Computed values

Compound & Space group & Case & Theory & Remark & Result \\
\hline
Sc3SiTe2 & C2/m, no. 12 & (1 3 1) slab & the study of adsorption in HSE06 (starting from r²SCAN's structures) & - & DFT-HSE06 adsorption energy of atomic hydrogen 0.05 eV \\
Ba2CuO2Br & R-3m & - & r2SCAN & - & ρ_calc 4.77 g/cc; E_compound − E_competing phases -33 meV/atom; atomization energy per atom 4.76 eV/atom \\
KBiClF3 & Pbca, no. 61 & - & r2SCAN & - & volume per atom 19.0 A^3/atom \\
FeCo6 & R-3 & - & revTPSS & - & highest magnetic moment on any atom 2.61 μ_B; magnetization 1.99 T; abs((N_↑ − N_↓)/(N_↑ + N_↓)) at E_F 68 %; FM stabilisation energy against the most favourable competing order 110 meV per magnetic atom \\
Ba16Al31SbO64 & P1 & - & r2SCAN & - & volume per atom 14.9 A^3/atom \\
Cs2HgTe & Fm-3m & (111) surface & r²SCAN+rVV10 & - & ionisation energy 3.41 eV \\
Cr3Ni5 & Cmmm & (221) surface & the study of adsorption in HSE06 (starting from r²SCAN's structures) & - & DFT-HSE06 adsorption energy of atomic chlorine -2.18 eV \\
Y4HfN5 & I4/m & - & r2SCAN & - & magnetic moment 0.00 Bohr magnetons per atom \\
Sc4Se2S3 & C2/m, no. 12 & - & r2SCAN & - & shear modulus 50 GPa; E 123 GPa \\
Ni2Co(PO4)2 & P2_1, no. 4 & element: Ni & PBEsol+U+V (U and V by linear response) & - & largest magnetic moment on any atom calculated with PBEsol+U+V 2.61 μ_B \\
Cu8InGa7O16 & C2/m & - & r²SCANh & - & calculated band gap E_g 2.04 eV \\
FeAl2O4 & I4_1/amd, no. 141 & - & r2SCAN & - & magnetic moment 0.00 Bohr magnetons per atom \\
ScIn2 & Cmmm, no. 65 & (1 3 1) slab & r2SCAN & on (131), O next to Sc, H to In and Sc & H2O dissociation barrier relative to the adsorbed molecule at the r2SCAN level 0.46 eV; r²SCAN transition state energy for dissociative chemisorption of H2O -0.399 eV \\
LaAgSb2 & P4/nmm, no. 129 & - & r²SCAN+rVV10 & - & volume per atom 26.4 A^3/atom \\
ordered Ba0.2Sr0.4Ca0.4F2 & R-3m, no. 166 & - & r2SCAN & - & shear modulus 32 GPa; E 85 GPa \\
Cs12Au6Sn & Im-3, no. 204 & (1 0 0) slab & r2SCAN & on (100), next to Cs and Sn & dissociative adsorption barrier of gas-phase H2 (r2SCAN) 0.495 eV; r²SCAN co-adsorption energy of adjacent H2 fragments -0.48 eV; r²SCAN transition state energy for dissociative chemisorption of H2 0.49 eV \\